{"formula": "trigonal TaMoN₂", "sg": "P3̄m1, no. 164", "case": "(101̄0) plane strained biaxially by +1.6%", "xc": "GGA-PBE", "volume per atom [Å^3/atom]": 10.7}
{"formula": "monoclinic InGaSe₃", "sg": "C2/m, no. 12", "xc": "r²SCAN", "density [g/cc]": 5.596, "average nearest-neighbor distance ⟨dNN⟩ [Å]": 2.562, "lattice parameter a [Å]": 16.55, "b-axis length [Å]": 4.000, "unit-cell edge length c [Å]": 7.756, "conventional unit cell angle β [degrees]": 103.1}
{"formula": "tetragonal silver orthovanadate", "sg": "I4̄2m, no. 121", "xc": "GGA-PBEsol", "electron effective mass m* [m0]": 0.64}
{"formula": "cubic SrPbTi₂O₆", "sg": "Fm3̄m, no. 225", "xc": "RPBE", "remark": "doubtful", "direction-averaged hole mass mh (harmonic mean) [m0]": 1.457}